Calculated properties

Within r2SCAN+rVV10, Ca2BeF6 (C2/c, #15) (anion: F) is found to have a ΔE_hydrolysis (to HF) of 0.43 eV per H₂O.
CsGaF4 (Pmmn) (anion: F) was studied in r²SCAN, where its ΔE_hydrolysis (to HF) equals 0.27 eV per H₂O.
Na2SnF6 (P-31m, #162) (anion: F) was studied in r²SCAN, where its ΔE_hydrolysis (to HF) equals 0.52 eV per H₂O.
Zn3S2F2 (C2/c, #15) (anion: F) was studied in r2SCAN+rVV10, where its ΔE_hydrolysis (to HF) equals 0.14 eV per H₂O.
Within r²SCAN, ScZrF7 (P42nm) (anion: F) is found to have a ΔE_hydrolysis (to HF) of 0.55 eV per H₂O.